Calculated properties

At the PBEsol ΔSCF on r2SCAN geometries level, the point defect Cu_i in m-hafnium dioxide (charge +3, atom: Hf with 7 O at 2.03 to 2.21 Å and 1 Cu at 2.58 Å, 2.6 Å from the defect) (remark: such values missed their lab check, which had only other elements; the frozen core may make Hf's shifts 10 to 20% too large) shows a Hf 4f BE shift vs. pristine crystal of 0.63 eV.

According to PBEsol ΔSCF on r2SCAN geometries, a Hf atom (bonded to 5 O at 1.97 to 2.29 Å and 1 F at 2.10 Å; bonded to the added F; 3.0 Å into the monoclinic HfO2(010) from the electrode's outer plane) at interstitial F (2.6 Å into the monoclinic HfO2(010) from the electrode's outer plane) in a stack of monoclinic HfO2(010) between TiN(001) electrodes with 3.7 more O per nm² (remark: atoms' shifts narrowly missed their lab check; one small model of the interface; includes a wider rearrangement of the stack; the shift's zero is unsure by a few tenths of an eV; the frozen core made Hf's shifts 21% too large in test molecules) has a hafnium 4f core-electron binding energy relative to its average between 3 and 5.5 Å from the metal in defect-free monoclinic HfO2(010) of -0.02 eV, a Hf 4f binding-energy shift excluding final-state screening, referenced to the average 3 to 5.5 Å from the metal in monoclinic HfO2(010) without the defect of 0.02 eV and a final-state part of the Hf 4f CLS vs. the mean line in pristine m-HfO2(010) at 3–5.5 Å from the metal of -0.04 eV.